Simulation summary

When a single Co adatom on Cu(100) with Ru in a quarter of its top layer is calculated with transition-state theory on PBEsol (remark: not checked against measurements; the added element's arrangement is assumed), the site-to-site jump frequency per path along the easiest direction at 25 °C is 1.8e-07 s⁻¹, the site-to-site jump frequency per path along the easiest direction at 100 °C is 0.0015 s⁻¹, the site-to-site jump frequency per path along the easiest direction at 250 °C is 41 s⁻¹ and the site-to-site jump frequency per path along the easiest direction at 400 °C is 12000 s⁻¹. We ran HSE06 ΔSCF on r²SCAN+rVV10 geometries on a C atom (in C12H10Co2O6; bonded to O, C and 2 Co) of reacted dicobalt hexacarbonyl tert-butylacetylene (rearranged) on hydroxylated monoclinic ZrO2(-111), with 4.5 bridging OH per nm² (coverage 0.75 per nm²) (remark: not checked against measurements; other products may be lower) and found that its core-level C 1s binding-energy shift (relative to C bonded to O and Co in gaseous CCTBA, a mean over 6 such atoms) is -2.34 eV. When the band of the antisymmetric C-H stretch of CH3 bonded to N (the lower in wavenumber of 2 such; 3 modes per cell) at the reacting site after the step N-H* + Hf(NEtMe)4 → N-Hf(NEtMe)3* + HNEtMe on Si(100)-(2×1) with coadsorbed NH2 and H (one pair per dimer, all NH2 along one edge of the dimer row) (simulation cell of 1.2 nm²) is calculated with r²SCAN+rVV10 (remark: not checked against measurements; the product may have lower forms), the infrared intensity per cell for polarization perpendicular to the surface is 36 km/mol. We ran r2SCAN on an O atom (bonded to 1 In and 2 Zn; 2.73 Å from the defect) at interstitial H (charge -1; as a hydroxyl; nearest metals Zn at 2.5 Å, Zn at 2.5 Å, Zn at 2.5 Å, Zn at 2.8 Å and Ga at 3.2 Å) in non-crystalline In–Ga–Zn oxide with [In]:[Ga]:[Zn] = 1:1:4 (remark: not checked against measurements; a learned potential made the glass; it may ionize in a larger cell; metals trap two of the electrons, and in HSE06 such forms are almost never as stable as charge +1; without the cell's charged background, about 0.2 eV higher per unit of positive charge; with the core hole its sign may differ) and found that its initial-state O 1s binding energy relative to the average for oxygen in the defect-free film is -0.87 eV and its initial-state oxygen 1s core-electron binding energy minus that of the same atom without the defect is -0.25 eV. When the H-O pair (interstitial H and interstitial O) in AlRu (space group Pm-3m, No. 221) (CsCl prototype, 108-site supercell, pair distance 2.30 Å, 1 common host neighbour, H coordinated by 2 Ru and 2 Al, O by 2 Al and 2 Ru) is calculated with PBEsol on rescaled r²SCAN geometries (remark: not checked against measurements), the E_b (positive if bound) is 0.015 eV. When the etch step (*O)2SiF2 + H2O(g) → (*O)SiF2(OH) + *OH (H2O breaking the Si-O back bond; once the site has reacted with 1 HF) on α-cristobalite SiO2(101) with 4.9 NH2 per nm² (in-plane cell area of 1.63 nm²) is calculated with r²SCAN+rVV10 (remark: the surface is metastable, as it has a lower form), the vacuum-referenced highest occupied eigenvalue of the slab prior to the step is -6.10 eV, the lowest unoccupied orbital energy of the initial slab on the absolute vacuum scale is -0.73 eV and the change in outward dipole moment per cell from the initial surface to the adsorbed products is -0.21 e Å. When interstitial hydrogen (H_i) in zinc-blende ZnSe (space group F-43m, No. 216) (total spin moment of 1 μB in the 0 charge state and 0 μB in the -1 charge state) is calculated with DD-r²SCAN (remark: one charge is never the lowest (negative U); such values missed their lab check), the E_em for electron capture at q = 0 (vertical, if radiative) is 0.35 eV, the vertical photoionisation energy for electron release from charge state -1 is 2.33 eV, the E_em^vert (h⁺ capture, initial q = -1) is 0.48 eV and the vertical optical ionization energy, hole to the valence band, initial charge state 0 is 2.46 eV. We ran HSE06 on r²SCAN geometries on a single Ir interstitial in low-density amorphous SiO2 (net charge 0, mean of the cells) (remark: not checked against measurements; the glass is a bond-switching model) and found that its migration barrier over 10 Å from the lowest-energy site is 2.39 eV. When a shorted capacitor of wurtzite Al0.67Sc0.33N (0001) between Mo(110) electrodes (8 cation planes thick, ordered alloy with zigzag chains of the rarer cation, bcc Mo strained to fit the film, single domain, with Ti in place of the metal of the electrode's first plane at its top interface, polarized toward the top interface) is calculated with TASK on r²SCAN+rVV10 geometries (remark: not checked against measurements; an interface reacted), the top-interface electron barrier change from the unmodified interface is -0.65 eV. We ran binary-encounter-Bethe (BEB) theory on G0W0 levels//ωB97X-D3(BJ) on gaseous 4-ClC6H4NH2 (name: 4-chloroaniline) (remark: this method missed its lab check) and found that its maximum total electron ionization cross section σ_max is 19.8 Å². When germanium replacing lanthanum (Ge_La) in rhombohedral perovskite AlLaO3 is calculated with r²SCAN with HSE06 band edges (remark: this method missed its lab check on levels), the ZPL position for electron capture by a center of charge +1 is 3.13 eV, the d_FC (electron capture, initial charge state +1) is 1.61 eV, the average phonon energy for electron capture in charge state +1 is 62 meV, the lower-bound Huang-Rhys factor for capture of an electron by the defect with charge +1 is 26.0, the classical electron capture barrier for charge state +1 is 0.36 eV and the emission bandwidth at room temperature for electron capture by a center of charge +1 is 0.81 eV. When Ti substituting for W at the coincidence interface of tetragonal WSi2(110) with Si-terminated 3C-SiC(111) (one solute atom per 0.71 nm², matched at 4:9 surface cells, rotated by 0.2°, SiC strained by -1.7% and -2.5%) is calculated with PBEsol (remark: the same calculation in r2SCAN missed its lab check; an idealized interface, with no sites tried inside the SiC), the Rice-Wang change in cleavage work per impurity atom (negative when embrittling), impurity left on the WSi2 side of the cleaved interface is -0.24 eV. We ran r2SCAN on an O atom (bonded to 4 In; 2.70 Å from the defect) at an O vacancy holding two H (charge 0; as two H on metals; the missing O was bonded to 2 In and 2 Zn; nearest metals In at 2.2 Å, In at 2.2 Å, Zn at 2.4 Å, Zn at 3.1 Å and Zn at 3.1 Å) in non-crystalline In–Ga–Zn oxide with [In]:[Ga]:[Zn] = 2:1:3 (remark: such values missed their lab check; a learned potential made the glass) and found that its C_Q (e²qQ/h) of ¹⁷O is 2.49 MHz and its quadrupolar asymmetry is 0.68. We ran HSE06 on r²SCAN geometries on an O atom (bonded to 3 In and 1 Zn; 3.56 Å from the defect) at an O vacancy (charge +2; the missing O was bonded to 4 In; nearest metals In at 2.4 Å, In at 2.4 Å, In at 2.7 Å, In at 2.9 Å and Zn at 3.6 Å) in amorphous oxide of In and Zn in the atomic ratio 2:1 (remark: such values missed their lab check; a learned potential made the glass) and found that its C_Q (e²qQ/h) of ¹⁷O is 3.23 MHz. We ran r²SCAN with half a core hole on an O atom (neighbours Ga at 1.84 Å (which has 4 O), Ga at 1.93 Å (6 O), Ga at 1.93 Å (5 O); 3.26 Å from the defect) at an O vacancy (charge 0; the missing O was bonded to 1 In and 3 Ga; nearest metals Ga at 1.3 Å, In at 2.2 Å, Ga at 2.4 Å, Ga at 3.0 Å and In at 3.5 Å) in amorphous oxide of In and Ga in the atomic ratio 1:5 (1 eV smearing, energy calibration from the experimental ZnO peak position) (remark: such values missed their lab check; a learned potential made the glass) and found that its rising-edge energy at 0.25 Mb in the O K-edge absorption spectrum is 532.81 eV, its centre of gravity of the oxygen K-edge X-ray absorption spectrum over 528–548 eV is 539.43 eV, its O K-edge XANES peak energy (peak 1 of 4) is 534.9 eV, its O K-edge NEXAFS peak energy (2nd peak out of 4) is 536.7 eV, its energy position of peak 3 of 4 in the O K-edge absorption spectrum is 538.5 eV and its position of the 4th of 4 absorption peaks at the O K edge is 542.2 eV. We ran PBEsol on r²SCAN geometries on Fe migration by the vacancy mechanism in Ni3Si (space group Pm-3m) (on Ni's site, paired with a vacancy of Ni) (remark: not checked against measurements; an upper bound; activation energies built on it missed their lab check) and found that its migration barrier in all three dimensions is 1.11 eV and its highest saddle-point energy for solute jumps, relative to the most stable solute–vacancy pair is 0.85 eV. We ran r²SCAN+rVV10 on the reaction Zn-O + NH3 → Zn-NH2 + H-O of one molecule with one Zn-O bond in amorphous InGaZnO4 network (at one 1.97 Å bond picked as typical, with the attacked Zn bonded to 5 O, and the leaving O to 1 Zn and 3 In at angles of 92°, 115° and 139° to the bond, at the transition state) (remark: a learned potential made the glass; other bonds change too; the attacked bond doesn't fully break) and found that its imaginary vibrational frequency with the remaining glass atoms frozen is 222 cm-1, its separation between the Zn under attack and the departing O is 2.44 Å, its distance from the molecule-derived N to the attacked Zn site is 2.13 Å, its N(molecule)–H(transferred) distance is 2.01 Å and its d(O_leaving–H_transferred) is 0.97 Å. When the reaction O-H* + O-Zr(NMe2)3* → (O)2Zr(NMe2)2* + HNMe2 (later ligand exchange; following O-H* + Zr(NMe2)4 → O-Zr(NMe2)3* + HNMe2; the grafted Zr is bonded to two O of the surface) on monoclinic HfO2(-111) with hydroxyl coverages of 2.3 OH/nm² (terminal) and 2.3 OH/nm² (bridging) (surface supercell of 1.31 nm²) is calculated with ωB97M-V//r²SCAN+rVV10 (remark: r2SCAN+rVV10 missed its lab check on barriers; other bonds change too; the path ends above the lowest product, and the step's own rise may be far lower), the maximum uphill energy along the full pathway through desorption, from any state to any later one is 2.17 eV. When an additional Ag atom in phosphosilicate glass (PSG) containing one P atom for every eight Si atoms (charge state +2, ground-state site in each structural model, averaged over models) is calculated with r2SCAN (remark: the glass is a bond-switching model; charge or spin leaves the guest in some cells), the Bader charge of Ag is 1.06 e and the total magnetic moment is 0.9 μ_B. We ran ωB97M-V/SMD//B3LYP-D4 on the second transition state in the aqueous cleavage of the Si-C bond of SiF3-CH2SiH3 (a cluster model of SiC or SiCO) by H3PO4 (3 further explicit waters, etchant at 1 mol/L, associative path; at this point: Si-C breaks and H transfer) and found that its Wiberg bond order between the central Si and the leaving C is 0.51, its charge of the central Si in Knizia's intrinsic atomic orbital scheme is 1.90 e and its leaving-carbon IAO charge is -1.11 e. When a hydrogen–aluminum defect pair (H_i–Al_Si) in ZrSiO4 (space group I4_1/amd, No. 141) (charge +1, spin 1/2, about C1 symmetry, nucleus: O with 1 Si at 1.63 Å and 2 Zr at 2.12 to 2.33 Å, 2.85 Å from the atom with the most spin) is calculated with PBEsol on HSE06 geometries (remark: the sign means little, as η is near 1), the ¹⁷O C_Q is 2.30 MHz. We ran r²SCAN on HSE06 geometries on a zirconium–fluorine defect pair (Zr_Al–F_O) in corundum (Al2O3) (charge -1, spin 1/2, about C1 symmetry, nucleus: Zr with 5 O at 2.06 to 2.37 Å and 1 F at 2.11 Å, part of the defect and with the most spin) (remark: not checked against measurements) and found that its quadrupolar coupling constant of ⁹¹Zr is -26.0 MHz. We ran rev-vdW-DF2 on r²SCAN+rVV10 geometries on one Kr atom in amorphous La2Si2O7 network (min.-energy site, 1 cell, d(center–nearest atom) = 2.61 Å in pristine glass, min. contact d(Kr···O) = 2.85 Å) (remark: not checked against measurements; a learned potential made the glass) and found that its energy of solution from the gas phase (negative if energetically favourable) is 0.48 eV. We ran RPBE on Al self-diffusion along the coincidence interface of Al(111) with N-terminated TiN(111) (matched at 13:12 surface cells, rotated by 16.1°, TiN strained by -1.7% and -1.7%) (remark: the same calculation in r2SCAN missed its lab check; an idealized interface; the clean interface may be only metastable) and found that its Al vacancy formation energy is 0.26 eV and its Al self-interstitial atom formation energy is 1.64 eV.